{"compound": "Si(110), with one H on each top Si atom", "system": "reaction Si-H* + InMe3 → Si-InMe2* + CH4 (ligand exchange on a hydrogen-ended surface), 1.25 nm² cell", "method": "transition-state theory on HSE06-D3(BJ)//r²SCAN+rVV10 with a ωB97M-V cluster correction", "remark": "not checked against measurements", "log10(r/s⁻¹) per free site from the gas at 1 Torr and 100 °C": -14.5, "log10(r/s⁻¹) per free site from the gas at 1 Torr and 200 °C": -11.4, "log10(r/s⁻¹) per free site from the gas at 1 Torr and 300 °C": -9.4, "log10(r/s⁻¹) per free site from the gas at 1 Torr and 400 °C": -7.9, "log10 of the rate constant (s⁻¹) for reaction from the adsorbed state at 100 °C": -8.2, "log10 of the rate constant (s⁻¹) for reaction from the adsorbed state at 200 °C": -3.9}
{"compound": "polar Pca2₁ HfO₂ containing Gd on 6.25% of cation sites together with compensating O-site vacancies on 1.56% of O sites", "system": "epitaxially strained to the (111) plane of the polar phase at +2% biaxial strain, in its own lowest-energy orientation, single Hf₃₀Gd₂O₆₃ SQS", "method": "r²SCAN+rVV10", "effective coordination number of Gd": 6.4, "mean bond length at Gd sites [Å]": 2.309, "effective coordination number of Hf": 6.5, "mean bond length at Hf sites [Å]": 2.137, "effective coordination number of O": 3.3, "mean bond length at O sites [Å]": 2.144}
{"compound": "cubic Sc2O3", "space_group": "Ia-3", "system": "Ag migration by the interstitial mechanism, path: the lowest for long-range travel, charge +1", "method": "r²SCAN", "remark": "not checked against measurements", "E_mig [eV]": 1.28}
{"compound": "the first transition state in the aqueous cleavage of the Si-N bond of Si(NH2)2(OH)-NHSiH3 (a cluster model of silicon nitride) by acid hydrolysis with H3O⁺", "system": "2 further explicit waters, etchant at 1 mol/L, associative path; at this point: Si-O forms", "method": "B3LYP-D4/C-PCM", "Si–N distance to the leaving group [Å]": 1.701, "magnitude of the imaginary vibrational frequency [1/cm]": 77, "forming Si–O bond distance [Å]": 2.462, "angle between the forming bond and the leaving-group bond [deg]": 86}
{"compound": "shorted FeCAP made of (001)-oriented Pca21 Hf₀.₅Zr₀.₅O₂ and Mo(110) electrodes", "system": "8 cation planes thick, ordered alloy, bcc Mo strained to fit the film, abrupt single-domain model, polarization counted from cubic fluorite, with Y in place of all the outermost cations and 1/2 O removed for each outermost cation at its top interface, at the bottom electrode", "method": "LDA on r²SCAN+rVV10 geometries", "remark": "the same calculation in r2SCAN+rVV10 missed its lab check; includes any change in the interface's bonding", "Δφ_Bn on switching P from pointing toward the electrode to pointing away from it [eV]": 0.08}
{"compound": "O vacancy with 2 N in place of 2 O beside it near the interface of amorphous HfO₂ on amorphous InGaZn₄O₇", "system": "0.6 Å deep in a-InGaZn₄O₇, measured from interface 1", "method": "r²SCAN", "remark": "one site in one model; a metastable level in HSE06; the glass itself may hold the carrier; a nearby site is lower; a lower state of another sort isn't counted; includes a wider rearrangement of the stack; an unsure charge correction; the same calculation in HSE06 missed its lab check", "(+5/+4) charge transition level above the a-InGaZn₄O₇ VBM [eV]": 0.56}
{"compound": "Si–H bond cleavage in Si(SiH₃)₃-H (Si cluster model) by H2O in aqueous solution", "system": "associative route in pure H₂O, 4 explicit waters in addition to the reactants", "method": "ωB97M-V/SMD//B3LYP-D4", "remark": "this method missed its lab check", "G(reactant complex) − G(separated reactants) at 25 °C [kJ/mol]": 25.5, "G(TS1) − ΣG(isolated reactants) at 25 °C (Si–O bond formation and 2 H transfers) [kJ/mol]": 122.6, "Gibbs free energy of the intermediate (adduct) relative to the separated reactants at 25 °C [kJ/mol]": 120.6, "free energy of the second transition state (Si–H bond breaking with 2 hydrogen transfers) with respect to the isolated reactants at 25 °C [kJ/mol]": 127.8, "product-complex free energy at 25 °C, referenced to the free reactants [kJ/mol]": -14.6}
{"compound": "Si dangling bond plus S, back-bonded to two Si and one O, near the interface of a HfO₂/SiO₂ stack on Si(001)", "system": "depth 0.6 Å in the Si, upper (001) face against SiO₂, interface 1", "method": "TASK", "remark": "one site in one model; a lower structure may be missing; the passivant also bonds to other atoms; its rebonding leaves an atom further out short of a bond; the same calculation in HSE06 missed its lab check", "(0/-1) charge transition level above the Si VBM [eV]": 0.16}
{"compound": "rutile SnO₂(110) fluorinated to a coverage of 9.3 F atoms/nm²", "system": "ligand transfer F* + Sn(acac)2 → acac* + SnF(acac), which hands acac to a top Sn atom (originally bonded to 5 O and 1 F), A = 1.29 nm² per surface cell", "method": "RPBE//r²SCAN+rVV10", "remark": "r2SCAN+rVV10 missed its lab check on barriers; a higher saddle may lie on the way; a lower path may exist; a structure isn't fully relaxed; its electronic state is in doubt; sensitive to the slab's thickness; the saddle may be that of another motion", "highest overall barrier between any state and a later state, with the desorption step counted [eV]": 4.36}
{"compound": "antipolar Pbca ZrO₂ (001) slab in vacuum (6 cation layers)", "system": "hkl in the 10.1 × 5.3 × 5.1 Å cell setting, NH-for-O substitution at 2 per 53 Å² on each face", "method": "r²SCAN on r²SCAN+rVV10 geometries", "remark": "not checked against measurements", "E_surf (mean of both faces, relative to the crystal and free NH3 and H2O at 0 K) [J/m2]": 2.5, "relative energy (references: monoclinic P21/c bulk, free NH₃ and free H₂O, 0 K) [meV per cation]": 723.6, "energy of the uncleaved crystal above the bulk monoclinic phase (space group P21/c) [meV per cation]": 39.8}
{"compound": "HfO2", "space_group": "Pca21", "system": "Al on Hf's site next to N on O's site, charge +3, spin 1/2, on the O site with 3 Hf at a mean 2.10 Å, about C1 symmetry, nucleus: Hf with 7 O at 2.06 to 2.29 Å, 3.08 Å from the atom with the most spin", "method": "DD-PBE0 on HSE06 geometries", "remark": "the electron may be partly the host's own", "N↑ − N↓ in the atom's Voronoi cell [electrons]": 0.010}
{"compound": "SnS-type SiGeS₂ monolayer, SiS side up and GeS side down", "system": "single-domain polarization reversal in a frozen cell, reaction coordinate s = path length in all-atom coordinates", "method": "r²SCAN+rVV10", "remark": "not checked against measurements", "polar displacement of the metal atoms along the armchair direction at s = 1.77 Å [Å]": -0.27, "polar displacement of the metal atoms along the armchair direction at s = 2.27 Å [Å]": -0.58, "polar displacement of the metal atoms along the armchair direction at s = 2.65 Å [Å]": -0.78}